Calculated properties

| Formula | Case | Functional | Remark | Result |
|---|---|---|---|---|
| α-quartz GeO2 | F_O–Vac_O, charge +1, atom: F with 1 Ge at 1.74 Å, part of the defect | r2SCAN | - | ground-state q_Bader(F) -0.72 e |
| amorphous SiO2 surface with OH at an areal density of 4.1 nm⁻² | F atom (in F3Nb; bonded to Nb; one of 3 alike) of the adsorbed product of the step O-H* + O-NbF4* → (O)2NbF3* + HF (earlier: NbF5 monomer binds at O-H and loses F as HF), θ = 0.69 nm⁻² | r2SCAN on r2SCAN+rVV10 geometries | one small patch, and a learned potential made the glass; the surface is metastable, as it has a lower form; the product may have lower forms | Bader atomic charge q(F) in the electronic ground state -0.68 e; Bader charge on core-ionised F, counting the hole's positive charge 0.00 e; adsorbate's uptake of Bader electrons in response to core ionisation (overstates the charge transfer) 0.26; max–min spread in initial-state F 1s chemical shifts among like atoms 0.30 eV |
| hydroxylated monoclinic HfO2(001), with 7.6 bridging OH per nm² | F atom (bonded to C, and to Hf of the surface) of intact adsorbed hexafluoroacetylacetone (enol), coverage 0.95 per nm² | r2SCAN on r2SCAN+rVV10 geometries | at best metastable, as a reacted form is lower | Bader atomic charge q(F) in the electronic ground state -0.68 e; Bader charge on core-ionised F, counting the hole's positive charge 0.04 e; adsorbate's uptake of Bader electrons in response to core ionisation (overstates the charge transfer) 0.11 |
| bare (111) surface of cubic bixbyite In2O3 | F atom (bonded to 2 In of the surface) of reacted HF (split into F (on In) and H (on O)), θ = 0.56 nm⁻² | r2SCAN on r2SCAN+rVV10 geometries | other products may be lower | Bader atomic charge q(F) in the electronic ground state -0.79 e; Bader charge on core-ionised F, counting the hole's positive charge -0.03 e; adsorbate's uptake of Bader electrons in response to core ionisation (overstates the charge transfer) 0.24 |